WC run on Al3 Co1 Cu2 Hf2 Zr1(110) surface (Amm2, orthorhombic), d_slab = 7.5 Å finished: density of states N(E) averaged over approximately E_F ± 0.2 eV = 0.931 states/eV per atom
r2SCAN run on Ir1 Ni1 Y2(100) surface (P2_1/m, monoclinic), d_slab = 15.6 Å finished: density of states N(E) averaged over approximately E_F ± 0.2 eV = 0.559 states/eV per atom
r2SCAN run on Ge2 Ru2 Sr1(001) surface (Fddd, orthorhombic), d_slab = 9.7 Å finished: density of states N(E) averaged over approximately E_F ± 0.2 eV = 0.450 states/eV per atom
PBEsol run on As1 Ir1 Zr1(100) surface (Imm2, orthorhombic), d_slab = 4.1 Å finished: density of states N(E) averaged over approximately E_F ± 0.2 eV = 0.830 states/eV per atom
HSE06 run on In1 Sn2 Te3 (P-3m1, trigonal) finished: density of states N(E) averaged over approximately E_F ± 0.2 eV = 0.330 states/eV per atom
BLYP run on Co3Si (Cmcm), (010) surface, 11.0 Å film finished: density of states N(E) averaged over approximately E_F ± 0.2 eV = 1.072 states/eV per atom, spin polarization near the Fermi level = -44.87 %, largest local spin magnetic moment μ_spin = 1.739 μB
BEEF-vdW run on Hf2 Si1 Zn1 (P2_1/m, monoclinic) finished: density of states N(E) averaged over approximately E_F ± 0.2 eV = 0.546 states/eV per atom
HSE06 run on RuIr4 (I4/m), (100) surface, 9.0 Å film finished: density of states N(E) averaged over approximately E_F ± 0.2 eV = 0.961 states/eV per atom
HSE12s run on Al4 Cu2 Ir2 Ru1 (I-4m2, tetragonal) finished: density of states N(E) averaged over approximately E_F ± 0.2 eV = 0.590 states/eV per atom
HSE06 run on Pd2NiAu (R-3m), (10-10) surface, 4.8 Å film finished: density of states N(E) averaged over approximately E_F ± 0.2 eV = 0.243 states/eV per atom, spin polarization near the Fermi level = -7.94 %, largest local spin magnetic moment μ_spin = 1.447 μB
r2SCAN+SOC run on Sn3 Te1(110) surface (P4/mmm, tetragonal), d_slab = 12.3 Å (remark: doubtful) finished: density of states N(E) averaged over approximately E_F ± 0.2 eV = 0.440 states/eV per atom
HSE06 run on Pt2 Th1(001) surface (I4/mmm, tetragonal), d_slab = 14.3 Å finished: density of states N(E) averaged over approximately E_F ± 0.2 eV = 0.265 states/eV per atom